[r2SCAN meta-GGA] tetragonal AgGaSiS4 (space group I-4, no. 82), calculated at 600 K: κL ∥ a (within one 100 nm grain) = 0.92 W m-1 K-1, κL along b in a single 100 nm grain = 0.92 W m-1 K-1, single-grain lattice thermal conductivity κl (c axis, 100 nm grain) = 0.99 W m-1 K-1
[r2SCAN+rVV10] monoclinic ordered Ba0.2Ca0.8Te (space group C2/m, no. 12), calculated at 300 K: κL ∥ a (within one 100 nm grain) = 2.4 W m-1 K-1, κL along b in a single 100 nm grain = 2.8 W m-1 K-1, single-grain lattice thermal conductivity κl (c axis, 100 nm grain) = 2.4 W m-1 K-1
[r2SCAN meta-GGA] InGaWO6 (space group P-31c), at 300 K: κL ∥ a (within one 100 nm grain) = 4.3 W m-1 K-1, κL along b in a single 100 nm grain = 4.3 W m-1 K-1, single-grain lattice thermal conductivity κl (c axis, 100 nm grain) = 3.6 W m-1 K-1
[r2SCAN+rVV10] orthorhombic Ca3Se2S (space group Immm, no. 71), calculated at 600 K: κL ∥ a (within one 100 nm grain) = 3.8 W m-1 K-1, κL along b in a single 100 nm grain = 4.2 W m-1 K-1, single-grain lattice thermal conductivity κl (c axis, 100 nm grain) = 3.0 W m-1 K-1
[r2SCAN meta-GGA] chondrodite (Mg5Si2O8F2), calculated at 300 K: κL ∥ a (within one 100 nm grain) = 5.7 W m-1 K-1, κL along b in a single 100 nm grain = 7.5 W m-1 K-1, single-grain lattice thermal conductivity κl (c axis, 100 nm grain) = 5.5 W m-1 K-1
[r2SCAN meta-GGA] TbMoO4Cl (space group C2/m), at 300 K: κL ∥ a (within one 100 nm grain) = 1.6 W m-1 K-1, κL along b in a single 100 nm grain = 1.5 W m-1 K-1, single-grain lattice thermal conductivity κl (c axis, 100 nm grain) = 1.9 W m-1 K-1
[r2SCAN+rVV10] rhombohedral MgIn4SnSe8 (space group R3m, no. 160), calculated at 300 K (remark: metallic, and in good metals electrons carry most of the heat; the lattice part leaves out scattering by electrons, so may be too high): κL ∥ a (within one 100 nm grain) = 0.91 W m-1 K-1, κL along b in a single 100 nm grain = 0.91 W m-1 K-1, single-grain lattice thermal conductivity κl (c axis, 100 nm grain) = 0.89 W m-1 K-1
[r2SCAN meta-GGA] SrGa2Si2O8 (space group P21/c), at 600 K: κL ∥ a (within one 100 nm grain) = 1.5 W m-1 K-1, κL along b in a single 100 nm grain = 1.4 W m-1 K-1, single-grain lattice thermal conductivity κl (c axis, 100 nm grain) = 1.5 W m-1 K-1
[r2SCAN meta-GGA] triclinic La2B4O9 (space group P-1, no. 2), calculated at 300 K: κL ∥ a (within one 100 nm grain) = 3.9 W m-1 K-1, κL along b in a single 100 nm grain = 3.2 W m-1 K-1, single-grain lattice thermal conductivity κl (c axis, 100 nm grain) = 3.5 W m-1 K-1
[r2SCAN meta-GGA] tetragonal Sr2CuWO6 (strontium copper tungstate) (space group I4/m, no. 87), calculated at 300 K: κL ∥ a (within one 100 nm grain) = 2.3 W m-1 K-1, κL along b in a single 100 nm grain = 2.3 W m-1 K-1, single-grain lattice thermal conductivity κl (c axis, 100 nm grain) = 2.0 W m-1 K-1
[r2SCAN meta-GGA] rhombohedral CaLaNS (space group R3m, no. 160), calculated at 600 K: κL ∥ a (within one 100 nm grain) = 2.2 W m-1 K-1, κL along b in a single 100 nm grain = 2.2 W m-1 K-1, single-grain lattice thermal conductivity κl (c axis, 100 nm grain) = 1.6 W m-1 K-1
[r2SCAN+rVV10] hexagonal WMo3Te2Se6 (space group P-6m2, no. 187), calculated at 300 K: κL ∥ a (within one 100 nm grain) = 18 W m-1 K-1, κL along b in a single 100 nm grain = 18 W m-1 K-1, single-grain lattice thermal conductivity κl (c axis, 100 nm grain) = 0.36 W m-1 K-1